| Crystal | System | Theory | Remark | Result |
|---|---|---|---|---|
| NH₂ adsorbate on Pt(111) | - | r2SCAN+rVV10//rev-vdW-DF2 | the same calculation in rev-vdW-DF2 missed its lab check | energy of formation from NH₃(g) and H₂(g) -0.31 eV |
| am-InGaZnO₄ with a surface OH concentration of 6.9 per nm² | Cl atom (bonded to In; accepting an H bond from O; one of 2 alike) of intact adsorbed InCl3, coverage = 0.86/nm2 | r2SCAN on r2SCAN+rVV10 geometries | one small patch, and a learned potential made the glass; the surface is metastable, as it has a lower form; partly dissociated, with a bond stretched by over 18%; a bond of the surface opens | Bader charge on Cl in the ground state -0.59 e; Bader charge of Cl with the core hole (hole charge included) 0.10 e; change in adsorbate Bader electron population from the ground state to the core-hole state (overestimates electron transfer) 0.21; full span of initial-state Cl 2p3/2 XPS shifts within the set of like atoms (highest − lowest) 0.15 eV |